{"formula": "Au2PdMn", "sg": "P4/mmm", "xc": "r²SCAN", "Fermi-level DOS projected onto Mn 3d orbitals (per eV per Mn atom)": 0.18, "Fermi-level DOS projected onto Pd 4d orbitals (per eV per Pd atom)": 0.21, "Fermi-level DOS projected onto Au 5d orbitals (per eV per Au atom)": 0.056}
{"formula": "In2Nb2Ti4C", "sg": "I4/mmm", "xc": "r²SCAN", "Fermi-level DOS projected onto Ti 3d orbitals (per eV per Ti atom)": 0.94, "Fermi-level DOS projected onto Nb 4d orbitals (per eV per Nb atom)": 0.71, "Fermi-level DOS projected onto In 5s orbitals (per eV per In atom)": 0.017, "Fermi-level DOS projected onto In 5p orbitals (per eV per In atom)": 0.10, "Fermi-level DOS projected onto C 2p orbitals (per eV per C atom)": 0.12}